Computed values

r2SCAN+rVV10 gives a Cu(001) coating on SiO2(110) (rutile structure) a spacing of 1.88 Å.
r2SCAN+rVV10 predicts that a Pd(001) coating on Bi2O3(010) (bismite structure) has a spacing of 1.80 Å.